Formula, Symmetry, Functional, Remark, E_f [eV per atom]
Ge2N2O, "Cmc21, orthorhombic", PBE+D3(BJ), doubtful: it includes the strain energy of another functional's geometry, -0.53